With rev-vdW-DF2, we obtain for Ru(Me-amd)(CO) adsorbed on Al/Ru-terminated RuAl(110) (Me-amd: N,N'-dimethylacetamidinate) a shortest bond from adsorbate Ru to surface Al of 2.46 Å, a shortest bond from adsorbate Ru to surface Ru of 2.69 Å, a shortest bond from adsorbate N to surface Ru of 2.08 Å, a shortest bond from adsorbate C to surface Ru of 2.03 Å, a shortest bond from adsorbate C to surface Al of 2.40 Å and a shortest bond from adsorbate O to surface Ru of 2.25 Å.